When a 2D form of WMo2Se4Te2 in Cm (number of layers: 2) is calculated with r²SCAN (remark: doubtful), the ionisation energy is 5.58 eV.
We ran r²SCAN on the (11-20) surface of CaCuSb in P63/mmc (8.8 Å film) and found that its ionisation energy is 4.04 eV.
When a sheet of Ga2Te5 in Cmc21 (1 layer) is calculated with HISS, the ionisation energy is 5.47 eV.
We ran HSEsol on BeTl2GeTe4(001) surface in I-42m (film thickness 6.5 Å) and found that its ionisation energy is 4.99 eV.
We ran sX-LDA on a 2D form of Ge2Si10H3 and found that its ionisation energy is 4.80 eV.
When BaTiO3(001) surface in C2/m (film thickness 12.1 Å) is calculated with r²SCAN, the ionisation energy is 6.32 eV.
When BaNCOI(001) surface in Pnma (film thickness 17.7 Å) is calculated with GGA-PBEsol, the ionisation energy is 5.61 eV.
When Mg2Cd3Te5(11-20) surface in R3m (film thickness 4.6 Å) is calculated with PBEsol+D3, the ionisation energy is 5.67 eV.
When the (010) surface of B4P2AsSb in Cm (8.4 Å film) is calculated with HSE, the ionisation energy is 5.73 eV.
When a 2D form of W2Mo3S10 in Cm (layer count 1) is calculated with vdW-DF-cx, the ionisation energy is 5.99 eV.
We ran LDA on a sheet of RhTeBr in P21/m (4 layers) and found that its ionisation energy is 5.84 eV.
When the (101) surface of AgAlSe2 in P42/m (4.3 Å film) is calculated with HSE, the ionisation energy is 6.25 eV.
We ran mTASK on a 2D form of Hf2ZrS3Se3 in P31m (number of layers: 2) (remark: doubtful) and found that its ionisation energy is 6.26 eV.
We ran HISS+SOC on a 2D form of PbAt2 in P63mc (number of layers: 4) and found that its ionisation energy is 5.41 eV.
When Zr3TiO8(010) surface in Cmmm (film thickness 10.2 Å) is calculated with LDA, the ionisation energy is 7.14 eV.
When Ga2SiSe(110) surface in I-42d (film thickness 8.0 Å) is calculated with HSE, the ionisation energy is 5.41 eV.
In experiments on SnO2 (P42/mnm), the ionisation energy is 7.9 eV. When rutile SnO2(101) surface in P42/mnm (film thickness 10.7 Å) is calculated with WC, the ionisation energy is 7.21 eV.
We ran rVV10 on a sheet of Pt3TiTeSe7 in Cm (1 layer) (remark: doubtful) and found that its ionisation energy is 5.56 eV.
We ran r²SCAN on BiTaO4(010) surface in Cm (film thickness 7.9 Å) and found that its ionisation energy is 6.77 eV.
We ran HSE on CdHgS2(100) surface in Pna21 (film thickness 7.2 Å) and found that its ionisation energy is 6.30 eV.
We ran HSE on wurtzite MnSe(10-10) surface (film thickness 14.3 Å) (remark: not the ground state) and found that its ionisation energy is 5.45 eV.
We ran HISS on InAl2P2As(100) surface in I-4m2 (film thickness 4.0 Å) and found that its ionisation energy is 6.26 eV.
We ran r²SCAN on the (010) surface of Bi3AsTe3 in P21/m (4.3 Å film) and found that its ionisation energy is 4.83 eV.
We ran HLE17 on a 2D form of CrClBr2 in C2/m (number of layers: 2) and found that its ionisation energy is 8.56 eV.